Calculated properties

[r²SCAN] Hf₂NiCu₃AlGa in P3m1, biaxially strained by +2.25% in the (0001) plane, cell otherwise fixed (remark: doubtful): strain energy per atom = 15.78 meV/atom
[PBEsol] YRu₃Si₂ in P6/mmm, -2% equibiaxial strain in (10-10): strain energy per atom = 13.32 meV/atom, ⟨σ∥⟩ (tension positive) = -7.090 GPa
[PET-OMat-S (machine-learned potential)] Zr₄HfTaMo₂C₈ in C2/m, +1% equibiaxial strain in (001): strain energy per atom = 3.592 meV/atom, ⟨σ∥⟩ (tension positive) = 4.845 GPa
[r²SCAN] In2Al5Sb6As in R3m, -3% biaxial strain in the (0001) plane: strain energy per atom = 20.70 meV/atom, ⟨σ∥⟩ (tension positive) = -3.821 GPa
[PBEsol] In3GaSb4 in I-42m, -1% uniaxial strain along [110]: strain energy per atom = 0.595 meV/atom, uniaxial tensile stress (negative in compression) = -0.590 GPa
[LDA] strontium dioxide in I4/mmm, -1% strain applied along the [100] axis: strain energy per atom = 0.653 meV/atom, uniaxial tensile stress (negative in compression) = -1.593 GPa
[r2SCAN+SOC] ScIn₃AlN₅ in Imm2, biaxially strained by +3% in the (001) plane, cell otherwise fixed: strain energy per atom = 24.52 meV/atom, ⟨σ∥⟩ (tension positive) = 8.747 GPa
[PET-OMat-S (machine-learned potential)] Fe2Rh5Pt in I4/mmm, +3% biaxial strain in the (001) plane: strain energy per atom = 19.14 meV/atom, ⟨σ∥⟩ (tension positive) = 7.375 GPa
[PBEsol] Hg₄SSe₂Te in R3m, biaxially strained by +1.5% in the (10-10) plane, cell otherwise fixed: strain energy per atom = 4.279 meV/atom, ⟨σ∥⟩ (tension positive) = 1.553 GPa
[PET-OMAD-S (machine-learned potential)] HgCd₃Se₂Te₂ in R3m, -1% equibiaxial strain in (10-10): strain energy per atom = 1.233 meV/atom, ⟨σ∥⟩ (tension positive) = -0.619 GPa
[r2SCAN+rVV10] boron nitride in P-6m2, +2% strain applied along the [1-100] axis: strain energy per atom = 9.276 meV/atom, uniaxial tensile stress (negative in compression) = 17.18 GPa
[PBEsol] La₂Y₃LuO₉ in P3m1, +1.6% equibiaxial strain in (10-10): strain energy per atom = 2.088 meV/atom, ⟨σ∥⟩ (tension positive) = 1.640 GPa
[r²SCAN] Cs2Sr2PAs in P4mm, -1.5% biaxial strain in the (001) plane: strain energy per atom = 2.198 meV/atom, ⟨σ∥⟩ (tension positive) = -0.546 GPa
[AM05] YBO2Se in Cmc21, +2.4% uniaxial strain along [010], other dimensions held: strain energy per atom = 2.414 meV/atom, uniaxial tensile stress (negative in compression) = 1.642 GPa
[MACE-MPA-0 (machine-learned potential)] LaZn₄ in Cmcm, strained +3.6% in shear between [001] and [100]: strain energy per atom = 3.113 meV/atom, τ_shear = 1.373 GPa
[PBEsol] Pd6Se in R-3m, -2% uniaxial strain along [1-100]: strain energy per atom = 0.317 meV/atom, uniaxial tensile stress (negative in compression) = -0.594 GPa